DFT results

a-InGaZnO₄ model prepared by cooling at 270 K/ps, O atom (neighbours Ga at 1.87 Å (which has 4 O), Ga at 1.88 Å (4 O), In at 2.13 Å (4 O)), undefected host, quenched structure no. 1, broadening width 1 eV, energies corrected to reproduce the experimental peak in ZnO by r²SCAN with half a core hole (remark: such values missed their lab check; a learned potential made the glass) => rising-edge energy at 0.25 Mb in the O K-edge absorption spectrum 532.51 eV, center of gravity of the O K-edge absorption from 528 to 548 eV 538.66 eV, photon energy hν of the single maximum in the O K-edge photoabsorption cross-section 537.1 eV